Computed values

formula; symmetry; system; method; remark; result; measured
Au2Sn2Sb; Cmc2_1; (010)-oriented surface, 18.8 Å thin film; HSE12s; -; computed band gap 0.00 eV; -
Sn2SiGe2; Cm; P dopant on a Ge site (P_Ge) (next to 1 Ge, 1 Si and 2 Sn), with 12.5% phosphorus; hybrid DFT (HSE06); -; density of electronic states g(E) within roughly 0.4 eV on either side of the Fermi level 0.217 states/eV per atom; -
UNCl; P4/nmm; (100)-oriented surface, 7.6 Å thin film; DFT (PBEsol); doubtful; WF 3.15 eV; -
YZrN2; R-3m; Hf dopant on a Zr site (Hf_Zr), 1/7 substitution; DFT (r2SCAN); -; "a-axis length 3.321 Å; cell parameter along the c axis 16.47 Å; average distance from the dopant site to its 6 nearest neighbors 2.270 Å; relative change in volume per atom -0.291 %"; -
MnPtCu2; I4/mmm; Ga substituting for Cu, 25% Ga; PBEsol+DMFT; -; "largest long-lived d-shell local moment in the paramagnetic state 3.717 μB; maximum equal-time d-shell moment 3.837 μB"; -
YPo; Fm-3m; (001) surface, 15.6 Å film; DFT (r2SCAN); -; WF 3.27 eV; -
Ga4Al3Sb7; P1; -; hybrid DFT (HSE06); -; "computed largest Eg near the Fermi energy 1.347 eV; computed occupied-unoccupied gap 1.347 eV"; -
cubic Fe3O4; -; -; HSE03; -; largest local magnetic moment (spin contribution) 4.016 μB; ordered moment = 3.7 μB (powder, for Fe, 298 K, B (octahedral) site, room temperature uncertain)
MgMnAu2; -; (110) thin film, ca. 9 Å thick, outermost magnesium exchanged for aluminum; HSE03; -; magnetization M 1.15 μB per atom; -
Ba2Pt; R-3m; -; TM; doubtful: it includes the strain energy of another functional's geometry; E_f -0.46 eV atom⁻¹; -
MgSc2Au4In; R-3m; (11-20) surface, 9.4 Å film; SOGGA; doubtful: it includes the strain energy of another functional's geometry; γ_surf 1.26 J/m^2; -
Zr2AuAg; I4/mmm; Zn dopant on an Ag site (Zn_Ag), 1/8 substitution; HISS; -; density of electronic states g(E) within roughly 0.4 eV on either side of the Fermi level 0.869 states/eV per atom; -
Al5AsSb4; Imm2; (100)-oriented surface, 4.3 Å thin film; hybrid DFT (HSE06); -; computed band gap 2.14 eV; -
HfGeO4; P2_12_12; neutral Ge-on-Hf antisite defect (Ge_Hf), vs. pure elements, 24 atoms/cell; MACE-MPA-0+D3(BJ) (machine-learned potential); -; formation enthalpy 5.73 eV; -
Hf4Ti2Si3Ge; Amm2; -; DFT (r2SCAN); -; "ρ_calc 9.276 g cm⁻³; nearest-neighbor distance averaged over all atoms 2.586 Å; a-axis length 3.714 Å; lattice constant b 9.641 Å; cell parameter along the c axis 9.665 Å; average distance between Si and its 9 nearest neighbours 2.696 Å"; -
Ca6YSe8; Fm-3m; neutral Se vacancy (5-fold site), 30-atom cell; r2SCAN+D3(BJ)-ATM; -; density of electronic states g(E) within roughly 0.4 eV on either side of the Fermi level 0.000 states/eV per atom; -